Simulation summary

PBEsol run on 1T-NiTe2 finished: density of states within about 0.2 eV of the Fermi level = 0.560 states/eV per atom, mean Fermi velocity = 5.760 10⁵ m/s